| crystal | symmetry | theory | interband part of Im ε(ω) at a photon energy of 3 eV | interband part of Im ε(ω) at a photon energy of 5 eV |
|---|---|---|---|---|
| Nb3MoIr4 | Pmmm | r²SCAN | 28 | 14 |
| Y5Ni6 | Cmmm | r²SCAN | 12 | 5.0 |